Q: What does rev-vdW-DF2 give for a vacancy of Sn beside an adatom of H in free-standing monolayer 1T-SnS2 (remark: not checked against measurements)?
A: The E_f (q = 0) relative to H2 gas and α-Sn is 3.19 eV.

Task: estimate the r2SCAN result for an O atom (bonded to 4 In at 2.14 to 2.21 Å) in amorphous In2O3 (a-In2O3) (defect-free, quenched sample 7) (remark: such values missed their lab check; a learned potential made the glass).
Answer: ¹⁷O NMR quadrupolar coupling parameter C_Q 1.48 MHz and electric field gradient asymmetry parameter 0.48

Q: What does optB88-vdW//rev-vdW-DF2 give for the reaction Ru(dmpd)2* + H* → Ru(dmpd)* + Hdmpd* on Ru(10-11) (Hdmpd: 2,4-dimethyl-1,3-pentadiene, dmpd: 2,4-dimethylpentadienyl) (remark: this method puts whole depositions too far uphill)?
A: The reaction energy relative to isolated adsorbed species, without coadsorbate interactions is -3.22 eV.

Task: estimate the r²SCAN molecular dynamics result for one impact of a neutral 15 eV Ar atom on reconstructed F-terminated amorphous Al2O3 (incident along the normal, on a line that passes 1.32 Å from F 0.7 Å above the top and 1.45 Å from Al 0.5 Å below the top, slab at 0 K) (remark: not checked against measurements; one trajectory, not a mean; a learned potential made the glass).
Answer: number of broken bonds remaining in the slab 0.00

Q: What does HSE06 give for interstitial O close to the interface of Al2O3 on the Ga-terminated (001) surface of GaAs (2.4 Å into the GaAs from interface 2, the lower cation-terminated (001) face of GaAs against Al2O3, bonded to 1 As + 1 Ga at charge 0, bonded to 4 Ga at charge -2) (remark: one site in one model; a metastable level; its depth differs with its charge; this method missed its lab check)?
A: The ε(-1/-2) − E_VBM, GaAs is 0.15 eV, the (-1/-2) charge transition level below the CBM of GaAs is 1.10 eV, the (-1/-2) charge transition level above the a-Al2O3 VBM is 2.92 eV and the energy from the -1/-2 transition level up to the amorphous Al2O3 CBM is 2.51 eV.

Q: What does r²SCAN-D4/SMD//B3LYP-D4 give for water attack on cluster-modeled SiGe (Si(GeH3)(SiH3)(OH)-GeH3) with Si-Ge bond rupture in aqueous solution (3 further explicit waters, in pure water, direct path with no adduct) (remark: this method missed its lab check; ωB97M-V's barriers for Ge and SiGe are far above those from measured etch rates)?
A: The Δ‡G at 25 °C (greatest increase from the reactants or any preceding local minimum) is 77.3 kJ/mol and the lg(k/s⁻¹) per bond from Eyring theory in pure H2O at 25 °C is -0.8.

Task: estimate the HSE06 result for near-interface H interstitial in GeO2/Ge(001) (0.1 Å into the Ge from interface 2, bonded to 1 O at charge +1, bonded to 1 O at charge -1) (remark: one site in one model; shallow levels aren't counted; the H stays a proton, with its electrons on the stack's own atoms).
Answer: equilibrium charge state at EF = E_VBM of Ge 1 e and defect charge state with the Fermi level at the Ge conduction band edge -1 e

Q: What does RPBE//rev-vdW-DF2 give for the reaction Ni(CH2CHCH2)(Cp)* → Ni(Cp)* + CH2CHCH2* on Al/Ni-terminated NiAl(110) precovered with 10.7 H per nm² (0.94 nm² cell) (remark: DFT didn't follow the whole path; the clean surface's value is doubtful)?
A: The difference in gas-referenced transition-state energy between the covered and clean surfaces (covered − clean) is -0.72 eV.

Q: What does PBEsol give for the densely packed step exposing a triangular microfacet (step B) on the (111) facet of platinum (Fm-3m, no. 225) (unreconstructed, one layer high, from the vicinal (221) surface with terraces 8.0 Å wide) (remark: such dipoles came out smaller than the few measured ones)?
A: The electric dipole moment of one repeat length of step (positive for work function change ΔΦ < 0) is 0.177 D.

Task: estimate the r²SCAN molecular dynamics result for one impact of a neutral 75 eV Ar atom on Mo(110) without adsorbates (incident along the normal, aimed at a point 0.1 Å from the highest Mo atom, on a line that passes 0.10 Å from Mo at the top and 1.47 Å from Mo 2.1 Å below the top, slab at 0 K) (remark: not checked against measurements; a longer run might end differently; not converged with the k-mesh; one trajectory, not a mean).
Answer: number of slab bonds broken and not re-formed between the remaining atoms after relaxation 16 and number of bonds formed in the slab between the remaining atoms after relaxation 10

Task: estimate the B3LYP-D4/C-PCM result for the aqueous cleavage of the Hf-O bond of HfF3-OSi(OH)3 (a cluster model of a silicate of Hf) by HCl (3 further explicit waters, etchant at 1 mol/L, its parts already together, a path on which the metal first binds the new group) (remark: this method missed its lab check; the metal has fewer neighbors than in many solids, so may react far more easily than its film; the metal may hold too few waters; ωB97M-V's barriers on metals are below measured ones; forms with a further bridge, which can be much lower, were left out).
Answer: free energy rise between the two structures that determine the ωB97M-V barrier (25 °C) 52.5 kJ/mol

Q: What does rev-vdW-DF2 give for BHOC(CH3)(CHC(CH3)(O)) adsorbed on Ir(100)?
A: The Bader charge on the adsorbate (net) is -0.23 e, the adsorption-induced work function change at a coverage of one adsorbate per 1.19 nm² is -0.74 eV and the harmonic ν_max of the adsorbate is 3051 cm⁻¹.

Task: estimate the rev-vdW-DF2//r²SCAN+rVV10 result for the etch reaction Ni(s) + 2 HCl(g) + N2H4(g) → NiCl2(N2H4)(g) + H2(g) of bulk Ni (Fm-3m) (remark: only r2SCAN+rVV10 has a lab check's verdict).
Answer: overall reaction energy, normalized per atom removed 0.27 eV

Q: What does HSE06 give for Ga on Hf's site next to Ga on Hf's site in HfZrO4 (Pc) (polar orthorhombic phase, Hf and Zr in alternate (001) planes, charge -1, spin 1/2, about C1 symmetry, nucleus: Zr with 7 O at 2.03 to 2.29 Å, 2.19 Å from the atom with the most spin) (remark: this charge is never the stable one; the isotropic part is numerically unsure by about 3 MHz; the isotropic part lacks core polarization)?
A: The isotropic component of the ⁹¹Zr hyperfine tensor is 7.18 MHz.

Task: estimate the HSE06 ΔSCF on r²SCAN+rVV10 geometries result for a Cl atom (in Cl3Ti; bonded to Ti, and to La of the surface; accepting 2 H bonds from O; one of 2 alike) of the adsorbed product of the step O-H* + TiCl4 → O-TiCl3* + HCl on hydroxylated hexagonal La2O3(0001), with 10.0 OH per nm² (coverage 0.83 per nm²) (remark: its lab check passed, but had no case like this; one of several forms of this termination; the surface is metastable, as it has a lower form; the product may have lower forms; a little less sure, as it converged slowly).
Answer: EB(Cl 2p3/2) (adsorbate-free surface E_vac = 0, calibrated to one experimental line) 202.07 eV

Task: estimate the PBEsol ΔSCF on r²SCAN geometries result for the Ge_Si–Ti_Si center in beta-trisilicon tetranitride (charge 0, atom: Ti with 4 N at 1.87 to 1.89 Å, part of the defect) (remark: such values missed their lab check, which had only other elements).
Answer: Ti 2p binding energy minus that of titanium substituting for silicon in charge state 0 -0.04 eV